DFT results

AlGa₃TiO₈ (aluminum gallium titanium oxide) (space group Cm) by PBEsol -> lowest zone-centre optic mode frequency (negative when imaginary) 71.66 cm⁻¹, direction-averaged optical dielectric constant 4.302, n_∞ (orientational average) 2.074
NiAs-type AlAs, ε_[0001] = +2%, uniaxial by r2SCAN -> electronic DOS in a window of about ±0.2 eV centered on the Fermi energy 0.194 states/eV per atom, Fermi-surface average of v_F 6.219 10⁵ m/s, uniaxial stress (tension positive) 2.221 GPa